{"formula": "single Ir adatom on fluorinated α-Al2O3(0001), with 15.3 bridging F per nm²", "case": "no chemical reaction with the support", "xc": "HSE06+D3(BJ)//r²SCAN+rVV10", "remark": "the same calculation in r2SCAN+rVV10 missed its lab check", "adatom binding energy Eb, free-atom reference (positive = bound) [eV]": 0.35}
{"formula": "amorphous SiO2 with 4.1 OH/nm²", "case": "band of the antisymmetric N-C stretch of CH2 bonded to C and N (mixed with the rock of CH3 bonded to C; rock of CH2 bonded to C and N; one mode per cell) at the reacting site after the step O-H* + SiMe3(NEt2) → O-SiMe2(NEt2)* + CH4, cell covering 1.5 square nanometres", "xc": "r²SCAN+rVV10", "remark": "one small patch, and a learned potential made the glass; the product may have lower forms", "average length of the bonds undergoing the stretching vibration [angstrom]": 1.481, "bond-projected interatomic force constant in Cartesian coordinates [eV/Å²]": 16.4, "relative weight of the specified vibration in the band [%]": 40}
{"formula": "rutile TiO2 with 1 V for Ti and 1 N for O in 16 formula units", "case": "lowest arrangement found, stress-free, space group Cm, the ideal rutile cell's axes a ≤ b, single domain at 0 K and fixed strain", "xc": "PBEsol", "remark": "the same calculation in r2SCAN+rVV10 missed its lab check; the cell is polar, so this may be a frozen ferroelectric's response; undoped rutile TiO2 comes out much too soft", "directionally averaged static relative permittivity εr": 233, "zero-frequency relative permittivity along a": 201, "static permittivity εb": 201, "zero-frequency relative permittivity for E ∥ c": 298}
{"formula": "amorphous Al2O3 on amorphous InGaZn4O7", "case": "Zn atom (bonded to 2 O at 1.96 to 2.09 Å and 1 Ga at 2.38 Å; 1.7 Å from the defect's centre; 0.1 Å into the amorphous Al2O3 from the interface) at an O vacancy (charge 0; 1.0 Å into the amorphous InGaZn4O7 from the interface) in a stack", "xc": "HSE06", "remark": "one small model of the interface; includes a wider rearrangement of the stack; atoms move off their sites", "ground-state Zn partial charge from intrinsic atomic orbitals [e]": 1.32}
{"formula": "the reaction Ni(CH3N(CH2)CH2CH2N(CH3)CH3)Cl2* → NiCl2* + CH3N(CH2)CH2CH2N(CH3)CH3* on Al-terminated Ni2Al3(10-11)", "xc": "harmonic transition-state theory on r²SCAN+rVV10//rev-vdW-DF2", "remark": "the same calculation in rev-vdW-DF2 missed its lab check on barriers", "log10 of the rate constant of the forward reaction in s⁻¹ at 200 °C": 6.4, "log10 of the rate constant of the forward reaction in s⁻¹ at 300 °C": 7.6, "log10 of the rate constant of the forward reaction in s⁻¹ at 400 °C": 8.4, "log10 of the site-normalized backward rate constant in s⁻¹ at unit coverages, 300 °C": 3.3}
{"formula": "zinc-blende gallium phosphide", "sg": "F-43m, cubic", "case": "complex of a P monovacancy and a Cd-for-Ga substitution (V_P–Cd_Ga), charge 0, atom: Ga with 3 P at 2.36 to 2.37 Å and 1 Cd at 3.12 Å, 2.3 Å from the defect", "xc": "PBEsol ΔSCF on r²SCAN geometries", "remark": "such values missed their lab check, which had only other elements; one k-point can split like atoms by about 0.3 eV; less sure, as charge may have moved towards the hole", "change in gallium 2p binding energy from its perfect-crystal value [eV]": 0.01}
{"formula": "fluorinated monoclinic HfO2(-111), with 18.3 F per nm²", "case": "band of the Hf-F stretch of F bonded to three Hf (mixed with the skeletal bend at Hf bonded to four F and three O; skeletal bend at Hf bonded to five F and three O; 3 modes per cell), 1.3 nm² cell", "xc": "r²SCAN+rVV10", "remark": "less sure, as it couples to atoms that were held", "relative weight of the specified vibration in the band [%]": 24}
{"formula": "amorphous In-Ga-Zn-O (In:Ga:Zn = 3:1:2)", "case": "O atom (neighbours Ga at 1.88 Å (which has 5 O), Zn at 2.07 Å (5 O), In at 2.08 Å (5 O), Zn at 2.27 Å (5 O); 3.16 Å from the defect) at an O vacancy (charge +2; the missing O was bonded to 3 In; nearest metals In at 2.5 Å, In at 2.6 Å, In at 3.0 Å, Zn at 3.2 Å and Zn at 3.4 Å), 1 eV broadening, energies calibrated against the measured ZnO peak", "xc": "r²SCAN with a full core hole", "remark": "such values missed their lab check; a learned potential made the glass", "oxygen K-edge XAS onset (0.25 Mb cross-section threshold) [eV]": 531.56, "normalized first moment of the O K-edge XAS spectrum over 528–548 eV [eV]": 538.79, "O K-edge XANES peak energy (peak 1 of 3) [eV]": 534.7, "position of the 2nd of 3 oxygen K-edge absorption peaks [eV]": 540.7, "E_peak (O K-edge absorption, peak 3 of 3) [eV]": 545.8}